Computed values

Zr₂InTe₄ (space group P2/m) by anisotropic Eliashberg theory in r2SCAN → r2SCAN superconducting critical temperature from the anisotropic Eliashberg equations 0.8 K
SmLuO₄ (space group Cm) by HSE (remark: 4f levels left out) → computed Eg 5.65 eV
(11-21)-oriented Ga₂Hg surface (space group P-3m1) by r2SCAN+rVV10 → surface formation energy 0.55 J m⁻²
rutile-type VF₂ by r2SCAN+U → net magnetic moment μ 0.00 μB/atom
(110)-oriented ordered Hg₀.₅Cd₀.₅In₂Se₄ surface (space group F-43m) by r²SCAN (remark: may be polar) → surface formation energy 0.38 J m⁻²
Be10O7N2 (space group R3m), (11-20) surface by r²SCAN → surface formation energy 1.62 J m⁻²
In₂MgTe₂Se₂ (space group C2), wavelength: 430, thickness: 400, diameter: 20, bias: 0.8, gap: HSE06, bands: semilocal by a photodiode's simulation (drift-diffusion, with HSE06's gap and AMSET on r2SCAN's bands) → photodetector bandwidth 37.64 GHz, quantum efficiency at a wavelength of 430 nm 100 %, product of 3 dB bandwidth and QE 37.64 GHz, saturation photocurrent per unit area 5415.5 A/cm²
(111)-oriented TcMo₂W surface (space group Fm-3m) by r²SCAN → surface formation energy 3.11 J m⁻²
(0001)-oriented ScGe₃Te₆ surface (space group P312) by r²SCAN → surface formation energy 0.04 J m⁻²
Ga₂ZnGeAs₄ (space group I-42m) by HSE06+D3 → formation energy from the elements -0.30 eV/atom
CrSrO₂ (space group P4/mmm) by r2SCAN+U → bulk modulus 119 GPa
Cu₂AgNaO₄ (space group C2/m) by r2SCAN+U → computed Eg 0.17 eV
Zr₂Sc₃N₄ (space group R-3m) by linear response in r2SCAN → total EPC strength 0.39
Fe₃Co₂Se₁₃ (space group P2₁/m) by r²SCAN → net magnetic moment μ 0.00 μB/atom
Be₁₂BC₅ (space group P-3m1) by r²SCAN → mean atomic volume 6.9 Å^3/atom
C₃₅H₄ (space group P-1) by HSE → computed direct band gap 0.06 eV
ReW₂Hf (space group Fm-3m) by r2SCAN, from the Fermi surface → ⟨ωp⟩ 6.37 eV
NbZrO₃N (space group P2₁/c), gap: G0W0, wavelength: 589, thickness: 500 by r2SCAN with independent particles and G0W0's gap → spread of the absorption onset energy E_onset between polarisations 0.24 eV, α at λ = 589 nm 0.00 per μm, maximum theoretical power conversion efficiency (PCE) of a solar absorber layer 500 nm thick 2.9 %, ion-clamped dielectric constant within the independent-particle approximation (IPA) 6.39, Abbe number 14.3
ordered Mg₀.₁₂₅Zn₀.₈₇₅O (space group P3m1) by r²SCAN → computed Eg 1.54 eV
Bi₂Ca₅O₅ (space group P4/mmm) by rev-vdW-DF2 → mean atomic volume 17.5 Å^3/atom
Nb₂TiCaBa₄O₁₂ (space group R3m) by r²SCAN → net magnetic moment μ 0.00 μB/atom
Ba2PbInO6 (space group C2/m) by r2SCAN+rVV10 → mean atomic volume 15.2 Å^3/atom
GaAlGeSiAs2 (space group P63mc), (11-20) surface by r2SCAN+rVV10 → surface formation energy 1.07 J m⁻²
(120)-oriented TaTi₂Sc₇N₁₀ surface (space group P-1) by r²SCAN → surface formation energy 1.43 J m⁻²